{"formula": "cubic titanium rhodium boride (Ti2Rh6B)", "sg": "#225", "case": "Nb_Ti, substitution level 1/8", "xc": "SevenNet-0 (machine-learned potential)", "substitution energy E_sub [eV]": 0.54}
{"formula": "cubic antiperovskite Ca3GeO", "case": "S_O, substitution level 1/8", "xc": "DFT-LDA", "substitution energy E_sub [eV]": 4.03}